Simulation summary

Crystal, Space group, System, Method, Result, expt.
hexagonal ScSe(11-20) surface, "P-6m2, #187", film 16.3 angstroms in thickness, hybrid DFT (HSE06), D(E) averaged from about 0.2 eV below to about 0.2 eV above E_F 0.716 states/eV per atom, -
tetragonal RbLaSiC4N8, "I-4, #82", "neutral V_C, cell size N_atoms = 30", hybrid DFT (HSE06), average outward displacement of the defect's nearest neighbors -0.605 angstrom; displacement d_max of the most displaced host atom 1.151 angstrom, -
orthorhombic ScTi2N3(0 1 0) surface, "Immm, #71", film 8.6 angstroms in thickness, DFT (r2SCAN), E_surf 1.39 J m⁻², -
rutile TiO2, "P4_2/mnm, #136", "Se_Ti, site fraction 1/8", hybrid DFT (HSE06), computed maximum bandgap in the neighbourhood of the Fermi energy 3.044 eV; computed occupied-unoccupied gap 3.044 eV, "undoped TiO2 (rutile, P42/mnm): band gap 3.0 eV (direct)"
Fe5Pt3Pd2, P4/mmm, "(101) surface, 10.6 Å film", MGGAC, D(E) averaged from about 0.2 eV below to about 0.2 eV above E_F 0.581 states/eV per atom; spin polarisation of the electronic states near the Fermi level -50.38 %; largest atomic spin magnetic moment 3.362 Bohr magnetons, -
triclinic ordered Mg0.8Zn0.2In, "P-1, #2", -, OFR2, computed band gap E_g 0.00 eV, -
tetragonal IrCuAl6, "P4/mmm, #123", "neutral V_Ir, 32-atom host supercell, chemical potentials taken from the elemental phases", DFT (r2SCAN), defect formation enthalpy ΔH_f 2.38 eV, -
VSe2, -, "neutral vanadium-on-Se antisite defect in a sheet, cell size N_atoms = 36", DFT-PBEsol, vertical distance between the top and bottom atoms 3.290 angstrom; average outward displacement of the defect's nearest neighbors 0.294 angstrom; displacement d_max of the most displaced host atom 0.314 angstrom, -
rhombohedral CuSiAsS(11-20) surface, "R3m, #160", film 9.4 angstroms in thickness, DFT-PBEsol, E_surf 0.63 J m⁻², -
monoclinic Hf3SnS8, "P2/m, #10", "isolated sheet, 2 ML", HSE06+D3(BJ), electron affinity (EA) 5.49 eV, -
trigonal GeBi2Sb2Te7, "P-3m1, #164", "Cl_Te (next to 3 Sb), site fraction 1/21", rev-vdW-DF2, computed maximum bandgap in the neighbourhood of the Fermi energy 0.270 eV; computed occupied-unoccupied gap 0.000 eV, -
orthorhombic Zr4AgAu3Zn8, "Imm2, #44", -, PET-OMAD-S (machine-learned potential), bulk elastic modulus 118 GPa, -